{"compound": "4H-silicon carbide", "system": "Mg–P defect pair (Mg_Si–P_C), 4H polytype, charge +1, nearly C3v symmetry, atom: the defect's Mg, with 4 C and 1 P as neighbours", "method": "DFT (r2SCAN)", "remark": "the ground state's spin is unsure", "single-atom spring constant k_max along the stiffest direction with all other atoms clamped [eV/Å²]": 13.7, "middle eigenvalue of the on-site force-constant matrix with all other atoms held fixed [eV/Å²]": 12.1, "on-site force constant along the softest direction (all other atoms fixed) [eV/Å²]": 11.4}
{"compound": "bixbyite indium oxide", "system": "W–O defect pair (W_In–Oᵢ), charge +1, C1 symmetry, atom: the defect's O, with 1 W, 2 In and 4 O as neighbours", "method": "DFT (r2SCAN)", "single-atom spring constant k_max along the stiffest direction with all other atoms clamped [eV/Å²]": 33.5, "middle eigenvalue of the on-site force-constant matrix with all other atoms held fixed [eV/Å²]": 15.0, "on-site force constant along the softest direction (all other atoms fixed) [eV/Å²]": 4.80}
{"compound": "wurtzite GaN", "space_group": "P63mc", "system": "Ge on Ga's site next to interstitial N, charge +1, C1 but nearly Cs symmetry, atom: the defect's N, with 1 N, 1 Ge and 1 Ga as neighbours", "method": "DFT (r2SCAN)", "single-atom spring constant k_max along the stiffest direction with all other atoms clamped [eV/Å²]": 47.0, "middle eigenvalue of the on-site force-constant matrix with all other atoms held fixed [eV/Å²]": 30.5, "on-site force constant along the softest direction (all other atoms fixed) [eV/Å²]": 3.72}
{"compound": "cubic carbon (C)", "space_group": "Fd3̄m", "system": "nitrogen–vacancy centre (N_C–V_C), charge +1, C3v symmetry, atom: the defect's N, with 3 C as neighbours", "method": "DFT (r2SCAN)", "single-atom spring constant k_max along the stiffest direction with all other atoms clamped [eV/Å²]": 42.6, "middle eigenvalue of the on-site force-constant matrix with all other atoms held fixed [eV/Å²]": 41.5, "on-site force constant along the softest direction (all other atoms fixed) [eV/Å²]": 24.6}
{"compound": "hexagonal boron nitride", "system": "C–Mg defect pair (C_B–Mg_B), at the measured lattice, charge 0, C1 symmetry, atom: the defect's C, with 3 N as neighbours", "method": "DFT (r2SCAN)", "single-atom spring constant k_max along the stiffest direction with all other atoms clamped [eV/Å²]": 73.4, "middle eigenvalue of the on-site force-constant matrix with all other atoms held fixed [eV/Å²]": 54.8, "on-site force constant along the softest direction (all other atoms fixed) [eV/Å²]": 21.3}
{"compound": "ordered Hf₀.₅Zr₀.₅O₂", "space_group": "Pc", "system": "Mg–N defect pair (Mg_Hf–N_O), polar orthorhombic phase, Hf and Zr in alternate (001) planes, charge -1, at a 3-fold site of O, C1 symmetry, atom: the defect's N, with 1 O, 1 Hf, 2 Zr and 1 Mg as neighbours", "method": "DFT (r2SCAN)", "single-atom spring constant k_max along the stiffest direction with all other atoms clamped [eV/Å²]": 23.8, "middle eigenvalue of the on-site force-constant matrix with all other atoms held fixed [eV/Å²]": 17.7, "on-site force constant along the softest direction (all other atoms fixed) [eV/Å²]": 6.60}
{"compound": "ferroelectric orthorhombic hafnium oxide", "system": "C-for-O substitution (C_O), charge +2, at a 4-fold site of O, C1 symmetry, atom: the defect's C, with 2 O and 3 Hf as neighbours", "method": "DFT (r2SCAN)", "single-atom spring constant k_max along the stiffest direction with all other atoms clamped [eV/Å²]": 26.6, "middle eigenvalue of the on-site force-constant matrix with all other atoms held fixed [eV/Å²]": 22.0, "on-site force constant along the softest direction (all other atoms fixed) [eV/Å²]": 10.6}
{"compound": "cubic yttrium oxide", "system": "Ge–O defect pair (Ge_Y–Oᵢ), charge +2, C1 symmetry, atom: the defect's O, with 1 O, 1 Ge and 2 Y as neighbours", "method": "DFT (r2SCAN)", "single-atom spring constant k_max along the stiffest direction with all other atoms clamped [eV/Å²]": 25.3, "middle eigenvalue of the on-site force-constant matrix with all other atoms held fixed [eV/Å²]": 12.9, "on-site force constant along the softest direction (all other atoms fixed) [eV/Å²]": 3.43}